compound, space group, system, theory, remark, surface energy [J/m2]
YbPtGe (010), Pnma, 4.4-Å-thick slab, SCAN+rVV10, doubtful: it includes the strain energy of another functional's geometry, 1.40
MgCdS2, Pna21, "(100) surface, 7.1 Å film", PET-OMat-S (machine-learned potential), -, 0.40
V4AgGaC2 (11-20), P-6m2, 5.8-Å-thick slab, r2SCAN, -, 2.67
TaPd2Cu (110), P4/mmm, 8.0-Å-thick slab, r2SCAN+SOC, -, 2.09
Sc3AsTe (100), P2_1/m, 19.2-Å-thick slab, r2SCAN+SOC, -, 0.99
VOF (001), P4_12_12, 12.1-Å-thick slab, r2SCAN, -, 1.51
MgYScAl (110), F-43m, 7.5-Å-thick slab, r2SCAN, -, 1.21
HfIrCuAl, F-43m, "(110) surface, 6.6 Å film", vdW-DF-cx, doubtful: it includes the strain energy of another functional's geometry, 2.13
K2CdSnS4 (100), I-4, 7.2-Å-thick slab, PET-OMAD-S (machine-learned potential), -, 0.21
BaRh2Si2 (010), P2_1/c, 6.6-Å-thick slab, r2SCAN, -, 1.32
Nb3WCN3 (11-20), P3m1, 5.9-Å-thick slab, r2SCAN+D3(BJ)-ATM, -, 3.54
α-V2O5 (100), -, 3.5-Å-thick slab, r2SCAN, -, 0.46
LaNiGeN (100), P4/nmm, 7.6-Å-thick slab, optB88-vdW, doubtful: it includes the strain energy of another functional's geometry, 1.49
Ti3Ru2Pt (101), P4/mmm, 5.9-Å-thick slab, r2SCAN+rVV10+SOC, -, 2.87
BaAg2GeS4 (001), I222, 11.9-Å-thick slab, rSCAN, doubtful: it includes the strain energy of another functional's geometry, 0.35
LaCuRhGe2 (100), I-4m2, 6.3-Å-thick slab, PBEsol, -, 1.38